Calculated properties

Te substituting for Se (site 2 of 5) in TaSn4Se10 in P-3m1 (1 in 30) was studied in r²SCAN+rVV10 (remark: doubtful), where its density of states within about 0.4 eV of the Fermi level equals 0.195 states/eV per atom.
Within r²SCAN+SOC, MgY₃Rh₈ in Cm is found to have a density of states within about 0.4 eV of the Fermi level of 0.748 states/eV per atom.
Ca₄CuGa in I422 was studied in DFT-LDA, where its density of states within about 0.4 eV of the Fermi level equals 0.925 states/eV per atom.
Within BEEF-vdW, aluminum in I4/mmm is found to have a density of states within about 0.4 eV of the Fermi level of 0.390 states/eV per atom.
A neutral missing hafnium atom (V(Hf)) in MgSc₂HfN₄ in P2/m (periodic cell with 32 atoms) was studied in DFT (PBEsol), where its density of states within about 0.4 eV of the Fermi level equals 0.406 states/eV per atom.
Iron incorporated on the cobalt sublattice (Fe(Co)) in Co₂PtPdSi₂ in P4mm (dopant: Fe, 25%) was studied in r²SCAN+rVV10, where its density of states within about 0.4 eV of the Fermi level equals 0.471 states/eV per atom, its spin polarisation near the Fermi level equals -55.43 %, its net spin moment of the cell equals 4.148 μB and its largest spin moment on one atom equals 2.702 μB.
Within DFT (PBEsol), BaPtBi3 in P1 is found to have a density of states within about 0.4 eV of the Fermi level of 0.481 states/eV per atom.
Within r²SCAN+D3(BJ), a neutral S vacancy (site 4 of 7) in W3VS7Te in P3m1 (36-atom cell) is found to have a density of states within about 0.4 eV of the Fermi level of 0.144 states/eV per atom, a spin polarisation near the Fermi level of -40.25 %, a net spin moment of the cell of 2.672 μB and a largest spin moment on one atom of 0.810 μB.
YPt₂Ge in Pnma was studied in HSE06 hybrid DFT, where its density of states within about 0.4 eV of the Fermi level equals 0.282 states/eV per atom.
Within DFT-LDA, mercury incorporated on the aluminum sublattice (Hg(Al)) (site 5 of 5) in CoPtNi₃Al₅ in P4mm (site fraction 1/20) is found to have a density of states within about 0.4 eV of the Fermi level of 0.473 states/eV per atom.
A neutral Ag-on-Au antisite in NiAuAgIn2 in P3m1 (30-atom cell) was studied in DFT (PBEsol), where its density of states within about 0.4 eV of the Fermi level equals 0.488 states/eV per atom.
Within DFT-LDA, bismuth incorporated on the palladium sublattice (Bi(Pd)) in B2 PdAl (site fraction 1/16) is found to have a density of states within about 0.4 eV of the Fermi level of 0.300 states/eV per atom.
Within r2SCAN meta-GGA, a neutral missing strontium atom (V(Sr)) (10-fold site) in SRO in C222₁ (periodic cell with 40 atoms) is found to have a density of states within about 0.4 eV of the Fermi level of 0.574 states/eV per atom.
Nb₂TiVS₅O₃ in Cm was studied in MS0, where its density of states within about 0.4 eV of the Fermi level equals 0.179 states/eV per atom, its spin polarisation near the Fermi level equals 22.92 % and its largest spin moment on one atom equals 1.766 μB.
Within r²SCAN+rVV10, a neutral Pd-on-Ni antisite (site 2 of 4) in CoPd2Ni9 in P4/mmm (48-atom cell) is found to have a density of states within about 0.4 eV of the Fermi level of 1.101 states/eV per atom, a spin polarisation near the Fermi level of -73.92 %, a net spin moment of the cell of 38.62 μB and a largest spin moment on one atom of 2.110 μB.
Ba₅Ge₂Bi in I4/mcm was studied in HISS, where its density of states within about 0.4 eV of the Fermi level equals 0.339 states/eV per atom.